We ran r2SCAN+rVV10 on Ba2GeI6 (P31m) and found that its enthalpy of formation is -1.46 eV/atom.
When Na2PdZnH6 (Fm-3m) is calculated with DFT (PBEsol), the enthalpy of formation is -0.19 eV/atom.
When RbAgF3 (I4/mcm) is calculated with r2SCAN meta-GGA, the enthalpy of formation is -2.07 eV/atom.
We ran r2SCAN+rVV10 on HgIO₃ (No. 2) and found that its enthalpy of formation is -0.34 eV/atom.
When Rb₂ZrSCl₄ (No. 123) is calculated with r2SCAN meta-GGA, the enthalpy of formation is -2.15 eV/atom.
We ran r2SCAN meta-GGA on CaTh₃As₄ (No. 123) and found that its enthalpy of formation is -1.59 eV/atom.
We ran r2SCAN meta-GGA on Y₈Ge₅C₂ (No. 82) and found that its enthalpy of formation is -0.84 eV/atom.
When zavaritskite (BiOF) (P4/nmm) is calculated with r2SCAN meta-GGA, the enthalpy of formation is -1.94 eV/atom.
We ran r2SCAN meta-GGA on iron(III) selenide (No. 44) and found that its enthalpy of formation is -0.31 eV/atom.
We ran r2SCAN meta-GGA on Li₂SnTeO₆ (No. 146) and found that its enthalpy of formation is -1.73 eV/atom.
When lead chloride iodide (No. 62) is calculated with r2SCAN+rVV10, the enthalpy of formation is -1.10 eV/atom.
We ran r2SCAN+rVV10 on ThTe₂Se (No. 63) and found that its enthalpy of formation is -1.24 eV/atom.